Computed values

HSE06 predicts that interstitial C next to interstitial H in C (space group Fd-3m) (net spin 1 μB at charge 0 and 0 μB at charge -1) (remark: such energies were too low in their lab check) has a vertical optical emission energy, conduction band to defect, charge 0 before capture of 0.99 eV, a Franck-Condon photoionization energy for electron release from charge -1 of 1.12 eV, a vertical emission energy for radiative capture of a hole by the defect in charge state -1 of 4.18 eV and a vertical photoionization energy for hole emission from charge state 0 of 4.30 eV.

rev-vdW-DF2//r2SCAN+rVV10 gives the reaction B(C2H5)3(g) + NH2* → NH(B(C2H5)2)* + C2H6(g) (exchange with a surface group; the two bonds swap partners) at a surface Al atom on otherwise H-covered AlN(0001) (H on three top atoms in four, a neighbouring Al bears H, 1.00 nm² cell) (remark: not checked against measurements; includes a rearrangement of the surface; the surface rearranged as it relaxed) an adsorption energy E_ads of the reactant (negative = exothermic) of -0.79 eV.

B3LYP-D4/C-PCM with no outer waters predicts that [Y(C2H3O2)2(H2O)5]⁺ dissolved in water (tricapped trigonal prismatic, singlet, ligand bound by 4 carboxyl O; ligand, in any protonation state: acetate) has a min. Y–O bond length (ligand carboxyl O) of 2.411 Å, a longest bond distance between Y and a carboxyl O of the ligand of 2.456 Å, a shortest Y–OH2 bond length of 2.431 Å and a length of the longest yttrium–water bond of 2.469 Å.

r2SCAN ΔSCF gives a carbon–gallium defect pair (C(Ge)–Ga(Ge)) in diamond-cubic Ge (space group Fd-3m, #227) (at the measured lattice, charge -1, atom: Ga with 1 C at 2.09 Å and 3 Ge at 2.49 Å, part of the defect) (remark: such values missed their lab check, which had only other elements; one k-point can split like atoms by about 0.3 eV) a ΔEB(Ga 2p) relative to Ga_Ge (q = -1) of 0.27 eV, a Ga 2p initial-state CLS vs. Ga_Ge (q = -1) of 0.15 eV and a core-hole screening contribution to the Ga 2p binding-energy shift with respect to substitutional Ga_Ge with charge -1 of 0.12 eV.

optB88-vdW//rev-vdW-DF2 gives the reaction Ru(C2H5)Cp(CO)2* → Ru(cyclo[CCHCHCHCH])(C2H5)(CO)2* + H* on Ru(10-15) precovered with 1.8 (Cp) per nm² (1.69 nm² cell) (remark: the same calculation in rev-vdW-DF2 missed its lab check on clean surfaces' barriers; it binds differently on the clean surface) a coverage-induced shift of the transition-state energy from its clean-surface value, both relative to the gas phase of 0.17 eV.

r2SCAN gives an In atom (bonded to 6 O at 2.09 to 2.37 Å) in a-InGaO (In:Ga = 3:1) (defect-free, melt-quenched sample 6) (remark: such values missed their lab check, which had only other elements; a learned potential made the glass) a C_Q (e²qQ/h) of ¹¹⁵In of 112 MHz and an EFG tensor asymmetry of 0.40.

LC-ωPBE-D3(BJ)/SMD//B3LYP-D4 gives the Si-Si bond oxidation of SiH3-SiH3 (silicon cluster model) by H2O2 in aqueous solution (no supplementary explicit waters, 1 mol·L⁻¹ etchant, one-step oxidation pathway) (remark: this method missed its lab check; the change with temperature is unreliable) a log10 of the reaction rate per bond in 1/s from the Eyring equation at 80 °C with 1 M etchant of -14.1.

r2SCAN+rVV10 gives the reaction O-ZnEt* + H2O → O-Zn(OH)* + C2H6 (co-reactant's ligand exchange; following O-H* + ZnEt2 → O-ZnEt* + C2H6; the grafted Zn is bonded to one O and one OH of the surface) on monoclinic HfO2(-111) ALD starting surface with 2.3 terminal hydroxyls and 2.3 bridging hydroxyls (OH) per nm² (cell cross-section 1.31 nm² parallel to the surface) a d(Zn-O) of the new bond, product of 1.91 Å.

r2SCAN predicts that a phosphorus–hydrogen defect pair (P(Si)–H(i)) in 3C-SiC (space group F-43m, #216) (3C polytype, charge 0, C3v symmetry, atom: the defect's P, with 1 H and 4 C as neighbours) (remark: the defect has a further local mode, which wasn't calculated) has an ωE (stiffest axis, all other atoms clamped) of 525 1/cm, a single-atom vibrational frequency along the axis of intermediate stiffness with all other atoms frozen of 523 1/cm and a ν̃_E (softest axis, all other atoms fixed) of 391 1/cm.

r2SCAN molecular dynamics gives the recoil ejection of SiBr from the surface of Si(111) with one Si-H bond per outermost atom, of which 0.9 per nm² are converted to Si-Br (one run with SiBr recoiling as a unit at an initial 18.78 eV along the outward normal, bound to the surface by 3 Si–Si bonds, its Si starting 2.26 Å below the uppermost atom, 1.15 nm² supercell at 0 K) a SiBr center-of-mass kinetic energy along the surface normal at 73.42 fs of 8.94 eV, a SiBr center-of-mass kinetic energy along the surface normal at 87.69 fs of 8.27 eV and a SiBr center-of-mass kinetic energy along the surface normal at 100.46 fs of 7.93 eV.

HSE06 (relaxed in HSE06) predicts that Cl on O's site in amorphous In-Ga-Zn oxide (In:Ga:Zn = 2:1:2) (at an O site originally bonded to Zn at 1.98 Å, In at 2.08 Å, In at 2.09 Å) (remark: a learned potential made the glass; not checked against measurements; one site in one model) has a Fermi level, counted upwards from the conduction band minimum, at which the ion takes two electrons and parts into a neutral O vacancy and a distant ion (charge +1) of 0.28 eV.

RPBE//rev-vdW-DF2 gives the reaction Al(N(CH3)2)2(iPr-amd)* → Al(N(CH3)2)2* + iPr-amd* on Al/Cu-terminated θ-CuAl2(101) (iPr-amd: N,N'-diisopropylacetamidinate) (remark: the surface itself rearranges; DFT didn't follow the whole path) a transition-state energy relative to the gas-phase reactant of 1.75 eV.

transition-state theory on rev-vdW-DF2//r2SCAN+rVV10 predicts that the reaction N-H* + SiBr4 → N-SiBr3* + HBr (first ligand exchange) on β-Si3N4(0001) with 6.0 NH2 and 6.0 NH per nm² (1.50 nm² cell) (remark: r2SCAN+rVV10 missed its lab check on barriers) has a common logarithm of the rate coefficient in s⁻¹ for reaction from the adsorbed state at T = 300 °C of 9.0 and a common logarithm of the rate coefficient in s⁻¹ for reaction from the adsorbed state at T = 400 °C of 9.4.

DD-PBE0 on HSE06 geometries predicts that mercury substituting for tin in rutile SnO2 (charge +1, spin 1/2, about C2h symmetry, nucleus: O with 1 Hg at 2.04 Å and 2 Sn at 2.11 Å, 3.01 Å from the atom with the most spin, mean of 2 alike) has an isotropic part of the ¹⁷O hyperfine tensor of -8.41 MHz, an anisotropic part b of the ¹⁷O hyperfine interaction (A∥ = a_iso + 2b) of -5.95 MHz, an e²qQ/h for ¹⁷O of -11.2 MHz and a local spin population from Voronoi analysis of 0.031 electrons.

DD-PBE0 on HSE06 geometries predicts that an aluminum–aluminum defect pair (Al(La)–Al(La)) in A-La2O3 (charge +1, spin 1/2, about C1 symmetry, nucleus: La with 7 O at 2.35 to 2.81 Å, 2.81 Å from the atom with the most spin, mean of 2 alike) (remark: the isotropic part lacks core polarization) has an isotropic hyperfine constant a_iso of ¹³⁹La of -10.8 MHz and an anisotropic ¹³⁹La hyperfine coupling constant b (A∥ = a + 2b) of -1.05 MHz.

r2SCAN gives an O atom (bonded to 2 Ga and 1 Zn at 1.82 to 1.98 Å) in amorphous In-Ga-Zn oxide (In:Ga:Zn = 1:3:6) (defect-free, quenched sample 8) (remark: such values missed their lab check; a learned potential made the glass) a nuclear quadrupole coupling constant C_Q of ¹⁷O of 5.54 MHz and an EFG tensor asymmetry of 0.22.

PBEsol gives the band of the antisymmetric C-H stretch of CH3 bonded to N (mixed with the C-H stretch of CH3 bonded to N; the 2nd highest in wavenumber of 3 such; 9 modes per cell) at the reacting site after the step Ti(NMe2)4 → Ti(NMe2)3* + NMe2* on bare (111)-oriented Ir (cell covering 1.0 square nanometres) (remark: such values missed their lab check in r2SCAN+rVV10; the product may have lower forms) an intensity-weighted centroid of the harmonic frequencies of 2933 1/cm.

ωB97X-D3(BJ) gives gaseous Mn(SiH3)(CO)4⁻ (doublet, anion of: tetracarbonyl(silyl)manganese) a net Hirshfeld charge on the Mn atom of -0.15 e, a Hirshfeld charge of the silyl group of -0.23 e, an algebraically smallest Hirshfeld charge of an individual carbon monoxide ligand of -0.16 e, a maximum Hirshfeld partial charge among the CO ligands of -0.15 e, an unpaired spin population on manganese from Hirshfeld analysis of 0.58 and a Hirshfeld spin on the silyl ligand of 0.04.

r2SCAN gives an O atom (bonded to 2 In and 2 Ga; 3.41 Å from the defect) at an O vacancy (charge 0; the missing O was bonded to 4 In; nearest metals In at 1.7 Å, In at 1.9 Å, In at 2.3 Å, In at 2.4 Å and Ga at 3.5 Å) in a-InGaO (In:Ga = 2:1) (remark: such values missed their lab check; a learned potential made the glass; it may ionize in a larger cell; the sign means little, as η is near 1) a nuclear quadrupole coupling constant C_Q of ¹⁷O of 3.39 MHz and an EFG tensor asymmetry of 0.96.

ωB97M-V/SMD//B3LYP-D4 gives the first transition state in the aqueous cleavage of the Ga-O bond of GaF2(H2O)-OGa(OH)2(H2O) (a cluster model of Ga2O3) by HCl (3 further explicit waters, etchant at 1 mol/L, its parts already together, a path on which the metal first binds the new group; at this point: Ga-Cl forms) a Ga-Cl WBO (bond being formed) of 0.20.

r2SCAN on HSE06 geometries gives Al on Ga's site next to Li on Ga's site in wurtzite GaN (space group P63mc) (charge -1, spin 1/2, about C1 symmetry, nucleus: N with 4 Ga at 1.95 to 1.96 Å, 2.99 Å from the atom with the most spin, the higher in isotropic coupling's size of 2 such) (remark: in a test radical the isotropic part was over 25% off the all-electron value) a ¹⁴N Fermi contact hyperfine constant of 4.86 MHz and an axial part b of the ¹⁴N hyperfine interaction (A∥ = a_iso + 2b) of 2.69 MHz.

TASK on r2SCAN geometries gives MgZnO2 (Pmc21) with Mo on 3.12% of the Mg sites (6.6×10²⁰ cm⁻³) (ordered alloy, periodic array of neutral dopants, at the undoped r2SCAN lattice, site symmetry 1, no spin-orbit coupling) (remark: not checked against measurements; another form is close in energy, and other methods may prefer it; dopant states pin the Fermi level, so the carrier count is an estimate) a doping-induced shift of the lowest level of the split valence band edge (majority spin) of -0.054 eV, a spectral weight w of the lowest-lying sublevel of the majority-spin valence-band edge of 37 %, a shift of the second-lowest majority-spin VBM-derived level upon doping of -0.001 eV and a spectral weight of the second-lowest-energy component of the split valence band maximum in the majority-spin channel of 56 %.

ωB97M-V//r2SCAN+rVV10 predicts that the reaction Y(CH3)* + F* + CH4(g) → Y(CH3)2* + HF(g) at the added Y atom (originally bonded to 6 F) on YF3(010) with one added YF3 unit (1.66 nm² cell) (remark: not checked against measurements) has a reaction energy of the ligand's uptake of 3.00 eV.

r2SCAN gives dissolved Co in IrO2 (space group P42/mnm) (rich limits set by the pure elements or spontaneous vacancies, ignoring other compounds) (remark: not checked against measurements) a Q_int (equilibrium, Ir-rich, from the most stable site) of 2.93 eV and a Q_int (equilibrium, O-rich, from the most stable site) of 5.79 eV.

r2SCAN+rVV10 gives wurtzite GaN with Sr on 4.17% of the cation sites and Ge on 4.17% of the cation sites (stress-free, one quasi-random Ga44Sr2Ge2N48 cell) (remark: this method missed its lab check) an ε∞,⊥ of 5.52 and a high-frequency dielectric constant parallel to the c axis of 5.66.

RPBE-D3//r2SCAN+rVV10 gives XeF2 adsorbed on the hydroxylated bixbyite In2O3 (111) surface (3.4 bridging OH nm⁻²) (coverage 0.56 per nm², reacted: split into Xe (unbound) and 2 × F (on In), 2 Xe-F bonds opened) (remark: not checked against measurements; other products may be lower) a reactive adsorption energy from the gas (negative if exothermic) of -1.27 eV.

LAK on r2SCAN geometries predicts that 3C-SiC (F-43m) with Ti on 6.25% of the Si sites (3.0×10²¹ cm⁻³) (periodic array of neutral dopants, at the undoped r2SCAN lattice, no spin-orbit coupling) (remark: the same calculation in HSE06 missed its lab check) has a calculated change in Eg with doping (host-like valence edge to host-like conduction edge) of 0.178 eV.

r2SCAN+rVV10 gives Ru on Sb's site in stibnite Sb2S3 (space group Pnma) (on the 4c site with 5 S neighbours at a mean 2.70 Å) (remark: this charge state isn't settled) a dNN(Ru–S) at q = -1 of 2.25 Å, a displacement of Ru from the lattice site in charge state -1 of 0.30 Å, a dNN(Ru–S) at q = -3 of 2.35 Å and a displacement of Ru from the lattice site in charge state -3 of 0.35 Å.

HSE06 gives a boron–phosphorus defect pair (B(Si)–P(Si)) in alpha-quartz SiO2 (space group P3_221, #154) (μ_tot(q = -1) = 1 μB, μ_tot(q = -2) = 0 μB, q = -2 in a metastable atomic configuration) (remark: one charge is never the lowest (negative U); the pair isn't bound at some charges; such energies were too low in their lab check) a Franck-Condon photoionization energy for electron release from charge -2 of 3.73 eV and a vertical emission energy for radiative capture of a hole by the defect in charge state -2 of 4.10 eV.

rev-vdW-DF2 gives Co(tmeda)Cl adsorbed on Co/Si-terminated CoSi2(110) (tmeda: tetramethylethylenediamine) (remark: this method missed its lab check; some starts fell apart, so it may be short-lived) a formation energy relative to Co(s), CH4(g), NH3(g), HCl(g) and H2(g) of 3.15 eV.

HSE06 predicts that Ga on Mg's site next to a vacancy of O in MgO (space group Fm-3m) (charge 0, spin 1/2, about C4v symmetry) has a total gallium spin population of 0.24 electrons, a total magnesium spin population of 0.42 electrons and a total oxygen spin population of 0.34 electrons.

r2SCAN predicts that an O atom (bonded to 4 In; 3.95 Å from the defect) at interstitial H (charge +1; as a hydroxyl; nearest metals In at 2.6 Å, Zn at 2.6 Å, In at 2.7 Å, In at 2.7 Å and In at 3.0 Å) in a-InZnO (In:Zn = 2:1) (remark: such values missed their lab check; a learned potential made the glass; includes a lasting rearrangement of the glass) has a nuclear quadrupole coupling constant C_Q of ¹⁷O of 2.67 MHz and an EFG tensor asymmetry of 0.64.